First-principles data

Fe-Co-Ni compound Fe2Co5Ni3 (P3m1, No. 156), Mn_Fe defect (next to 3 Co, 6 Fe and 3 Ni), Mn doping level: 16.7% | DFT-PBEsol (remark: doubtful) | density of states within about 0.4 eV of the Fermi energy: 1.290 states/eV per atom | spin polarisation of the electronic states near the Fermi level: -30.36 % | net spin magnetization integrated over the cell: 35.17 μB | maximum local spin moment: 2.123 μB
Nb-Co-Ag compound NbCo4Ag (F-43m, No. 216), neutral Co_Ag defect, calculated in a cell of 24 atoms | r2SCAN+rVV10 | density of states within about 0.4 eV of the Fermi energy: 0.997 states/eV per atom | spin polarisation of the electronic states near the Fermi level: -50.83 % | net spin magnetization integrated over the cell: 24.75 μB | maximum local spin moment: 1.813 μB
Mg-Ag-Zn compound Mg5AgZn2 (Fmmm, No. 69) | HSEsol | density of states within about 0.4 eV of the Fermi energy: 0.275 states/eV per atom
Hf3Ta3NbC7 (P1) | MS0 | density of states within about 0.4 eV of the Fermi energy: 0.263 states/eV per atom
scandium titanium silicide ScTiSi (P4/nmm, No. 129) | OFR2 | density of states within about 0.4 eV of the Fermi energy: 0.857 states/eV per atom
TiAl3-type Pd3Ta, Sc_Ta defect, Sc doping level: 20% | DFT-HSE06 | density of states within about 0.4 eV of the Fermi energy: 0.281 states/eV per atom
Ru-Rh-Al compound RuRh2Al3 (P4/mmm, No. 123), neutral H_i defect, calculated in a cell of 24 atoms | DFT-HSE06 | density of states within about 0.4 eV of the Fermi energy: 0.145 states/eV per atom
Y-Mn-Ni-Ga compound Y2MnNi3Ga4 (P-4m2, No. 115), neutral Vac_Ga defect (site 2 of 3), calculated in a cell of 30 atoms | DFT-r2SCAN | density of states within about 0.4 eV of the Fermi energy: 0.600 states/eV per atom | spin polarisation of the electronic states near the Fermi level: -2.39 % | maximum local spin moment: 3.854 μB